Calculations on orthorhombic Sc2RbF7 (space group No. 65) with r2SCAN meta-GGA yield a unit cell dimension a of 6.540 Å, a b-axis lattice constant of 10.78 Å, a cell length c of 4.081 Å, a crystal density of 3.559 g/cm3, a mean nearest-neighbor separation of 2.145 Å and an average distance d_avg from Sc to the 7 nearest atoms of 2.085 Å.